Simulation summary

## PdAuSn6Sb2 (space group C2, no. 5), (100) slab, 17.4 Å film
hybrid DFT (HSE06) results
remark: doubtful: it includes the strain energy of another functional's geometry
E_surf: 0.4 J/m2